Zr2CoSi (space group P21/m) by r²SCAN -> zirconium 4d occupation number per atom 3.1, centroid of the occupied Zr 4d PDOS (EF = 0) -1.95 eV, cobalt 3d occupation number per atom 7.8, centroid of the occupied Co 3d PDOS (EF = 0) -2.02 eV, silicon 3p occupation number per atom 3.1, centroid of the occupied Si 3p PDOS (EF = 0) -2.97 eV
Ag2Ga3Al (space group C2/m) by r²SCAN -> silver 4d occupation number per atom 9.8, centroid of the occupied Ag 4d PDOS (EF = 0) -5.50 eV, gallium 4s occupation number per atom 1.2, centroid of the occupied Ga 4s PDOS (EF = 0) -6.17 eV, gallium 4p occupation number per atom 2.1, centroid of the occupied Ga 4p PDOS (EF = 0) -4.04 eV
NaCaMn3Si5O14(OH) (space group P-1) by r2SCAN+U -> manganese 3d occupation number per atom 5.2, centre of gravity of the occupied Mn 3d states with respect to the top of the valence band -2.20 eV, hydrogen 1s occupation number per atom 0.4, centre of gravity of the occupied H 1s states with respect to the top of the valence band -8.38 eV, silicon 3p occupation number per atom 0.9, centre of gravity of the occupied Si 3p states with respect to the top of the valence band -6.01 eV
C18H14MnN8O4 (space group P-1) by r2SCAN+rVV10 -> nitrogen 2p occupation number per atom 3.6, centre of gravity of the occupied N 2p states with respect to the top of the valence band -4.68 eV, hydrogen 1s occupation number per atom 0.6, centre of gravity of the occupied H 1s states with respect to the top of the valence band -6.25 eV
Na2CeCrSe4 (space group P2/m) by r²SCAN -> cerium 5d occupation number per atom 1.9, cerium 4f occupation number per atom 1.2, centroid of the occupied Ce 4f PDOS (EF = 0) -0.53 eV, chromium 3d occupation number per atom 4.6, centroid of the occupied Cr 3d PDOS (EF = 0) -2.72 eV, selenium 4p occupation number per atom 4.8
CaLaIrGe2 (space group C2/m) by r²SCAN -> germanium 4s occupation number per atom 1.5, centroid of the occupied Ge 4s PDOS (EF = 0) -8.60 eV, germanium 4p occupation number per atom 3.0, centroid of the occupied Ge 4p PDOS (EF = 0) -2.67 eV
KNaI2 (space group R-3m) by r2SCAN+rVV10 -> potassium 3p occupation number per atom 6.0, centre of gravity of the occupied K 3p states with respect to the top of the valence band -12.40 eV, iodine 5p occupation number per atom 5.7, centre of gravity of the occupied I 5p states with respect to the top of the valence band -0.77 eV
post-perovskite CaRhO3 by r²SCAN -> rhodium 4d occupation number per atom 7.0, centroid of the occupied Rh 4d PDOS (EF = 0) -3.47 eV, oxygen 2p occupation number per atom 5.0, centroid of the occupied O 2p PDOS (EF = 0) -3.71 eV